DFT results

LDA predicts that a neutral V_As center in orthorhombic Ta2AsP in Imm2 (36-atom host supercell) has a density of states within about 0.4 eV of the Fermi energy of 0.311 states/eV per atom.